{"compound": "InAlP2", "space_group": "P-4m2", "system": "Li on Al's site", "method": "DFT-HSE06", "spectral width of the emission at T = 300 K (e⁻ capture, initial q = -1) [eV]": 0.31}
{"compound": "yttrium aluminum garnet (YAG)", "system": "Li at the Y position (Li_Y)", "method": "DFT-HSE06", "spectral width of the emission at T = 300 K (e⁻ capture, initial q = -1) [eV]": 0.74}